First-principles data

tetragonal cadmium lead phosphide (CdPbP₂) (P-4m2), P = 2 GPa | PBE | volume 26.8 Å³ per atom